DFT results

Formula  Symmetry  Case  Method  Remark  Result
hydrogen-terminated InN(0001) surface  -  reaction In(CH3)3(g) + H* → In(CH3)2* + CH4(g) (exchange with a surface group; the molecule's C atom bonds to the surface group's H atom, and the rest of the molecule stays on the surface) at a surface In atom, H coverage of 3/4 monolayer, surface supercell of 1.30 nm²  transition-state theory on rev-vdW-DF2//r2SCAN+rVV10  not checked against measurements; a carrier lies partly on the slab's underside; other bonds change too  lg(r/s⁻¹) per free surface site, gas → TS, 1 Torr, 400 °C -1.3; lg(r/s⁻¹) per free surface site, gas → TS, 1 Torr, 550 °C -1.1; lg(r/s⁻¹) per free surface site, gas → TS, 1 Torr, 700 °C -0.9
reaction Ni(Me-amd)2* → Ni(Me-amd)* + Me-amd* on Al/Ni-terminated NiAl(110) precovered with 7.3 CH3 per nm²  -  1.64 nm² cell, Me-amd: N,N'-dimethylacetamidinate  rev-vdW-DF2  this method missed its lab check on clean surfaces' barriers; any barrier to entering the layer is left out  transition-state energy referenced to the vapor-phase reactant -0.68 eV
beta-N₄Si₃  -  Si-on-N antisite adjacent to a Si-on-N antisite, lowest-energy configuration for each charge state  HSE06  not checked against measurements  Ω_rel at q = 0 32.1 Å3; formation energy sensitivity to equibiaxial tensile strain in the (001) plane for the defect with charge 0, ∂E_form/∂ε -1179 meV/%; dE_f/dε (uniaxial stress ∥ [100], tensile ε > 0, q = 0) -340 meV/%
In-Zn-O in the amorphous phase (In:Zn at. ratio 2:1)  -  O atom (neighbours Zn at 1.97 Å (which has 4 O), Zn at 2.02 Å (5 O), In at 2.13 Å (6 O), In at 2.17 Å (6 O)), pristine, quenched model 5, 1 eV broadening, energies calibrated against the measured ZnO peak  r2SCAN with half a core hole  not checked against measurements; a learned potential made the glass  O K-edge XAS peak cross-section (1st of 2 peaks) 1.07 Mb; oxygen K-edge photoabsorption cross section at peak 2 of 2 0.63 Mb
hexagonal B₂Ti  P6/mmm  solute K atoms, rich limits from the elemental reference phases or the onset of spontaneous vacancy formation, neglecting secondary compound phases  PBEsol on r2SCAN geometries  the same calculation in r2SCAN missed its lab check; may not be converged with the cell's size; this route is in doubt  equilibrium activation energy for diffusion by the Ti vacancy mechanism, relative to its most stable site (Ti-rich limit) 11.02 eV; equilibrium activation energy for diffusion by the Ti vacancy mechanism, relative to its most stable site (B-rich limit) 7.63 eV
gaseous Ta((CH3)3CN)(N(CH3)2)2(NH2NH)  -  -  ωB97X-D3(BJ)  -  total dipole moment 3.37 D
SiH₃Cl(a) → SiH₃(a) + Cl(a) on Si-terminated t-WSi₂(112) predosed to a coverage of 16.9 F atoms/nm²  -  A = 1.24 nm²  harmonic transition-state theory on r2SCAN+rVV10//rev-vdW-DF2  the same calculation in rev-vdW-DF2 missed its lab check on clean surfaces' barriers; the layer has a lower arrangement that the search missed; the surface itself rearranges; the layer rearranges into a higher form than its reference, and a lower one may exist; may include a further rebuilding of the surface  log10 γ (reaction probability per gas-phase collision with the surface, no blocking by the layer, 300 °C) -38.5
Al  Fm-3m  randomly placed Sn atoms on Al sites, 12.0 per 100 lattice sites  LDA on PBEsol geometries  -  Fermi-level DOS per atom 0.43 states/(eV atom)
germanium (100)-(2×1) with a single hydrogen on each dimer atom  -  etch step (*Ge)GeBr3 + Br(g) → *Ge• + GeBr4(g) (Br• breaking the last Ge-Ge back bond; once the site has reacted with 2 HBr), cell area 1.28 nm²  rev-vdW-DF2//r2SCAN+rVV10  r2SCAN+rVV10 missed its lab check on barriers; a barrierless path may exist; its electronic state is in doubt; semilocal DFT tends to lower or remove radicals' barriers; without the halogen atom's spin-orbit coupling  apparent activation barrier relative to the separated reactants -0.86 eV
trigonal NTa₂  P3̄1m  Ar interstitial, ground-state site, Ar next to 6 Ta and 6 N, Ta displaced from lattice positions, reference Ar(g)  r2SCAN  not checked against measurements; the lowest interstitial has a host atom off its site, which may take a high barrier to reach; in the undisturbed crystal it would dissolve less, bind to vacancies more strongly and perhaps move faster  solution energy E_sol excluding zero-point energy 11.81 eV; heat of solution with zero-point correction 11.86 eV
substitutionally Br-doped w-CdSe (P6_3mc), Br on 6.25% of the Se sites, 1.1×10²¹ cm⁻³  -  ordered neutral dopants, r2SCAN+rVV10 lattice parameters of the pristine host, spin-orbit coupling neglected  r2SCAN  not checked against measurements  εF − εc for rigid undoped-host bands at matched electron concentration 1.498 eV; g(EF) of the undoped host in the rigid-band model at equal electron concentration 2.2e+21 per eV per cm³
bare tetragonal W2N(001), of the β-Mo2N type  -  etch step *NH + HCl(g) → Cl (on 2 W) + *NH-H (HCl splitting its H-Cl bond; once the site has reacted with 1 HCl), cell area 1.46 nm²  r2SCAN+rVV10  the product is barely a minimum; the reference surface relaxed to a lower form; the surface is metastable, as it has a lower form  zero-point energy correction to the reaction energy, from separated reactants to product 0.12 eV